DFT results

Within PET-MAD, on structures that it relaxed and DFT didn't, the (0001) surface plane of Mn<sub>6</sub>Co<sub>5</sub>Ge in P3m1, trigonal (remark: on the Co side of (0001), with the saddle 1.45 eV below the gas) is found to have a barrier to splitting gaseous CO by a learned potential, which relaxed the structures of 0.00 eV.